Compound & Space group & experiment & Functional & Result \\
\hline
monoclinic HfZrFe₂Cu & No. 9 & - & GGA-PBEsol & ΔHf -0.1 eV/atom \\
orthorhombic Cs₂ZrO₃ & No. 63 & - & HSE06 hybrid DFT & calculated maximum gap around the Fermi energy 5.415 eV; calculated occupied-unoccupied gap 5.415 eV \\
alpha-NiMoO4 & C2/m & formation enthalpy = -251.3 kcal/mol, or -1.816 eV/atom (298 K) & HSE06 hybrid DFT & ΔHf -1.8 eV/atom \\
rhombohedral MgAsSe₃ & No. 148 & - & HSE06+D3 & calculated E_gap 2.5 eV \\